Simulation summary

With r2SCAN, we obtain for H in an interstitial position in zinc-blende ZnSe (charge -1, C2v symmetry, atom: the defect's H, with 2 Zn as neighbours) (remark: the structure may be metastable in r2SCAN) a Zn-H-Zn angle of 115 °.